DFT results

r²SCAN predicts that GeO2, doped with 10^15 cm⁻³ Al, grown at 1200 °C with anion share 1 and 10^0 bar of hydrogen, annealed at 1000 °C (remark: hydrogen from H2 or its compound with the anion, whichever gives it the lower chemical potential) has an electronic chemical potential μ_e at T = 300 K of 0.275 eV, an acceptor energy level of 0.112 eV, a log₁₀(solubility/cm⁻³) of 20.74 and a supersaturation of the dopant of -2.68 eV.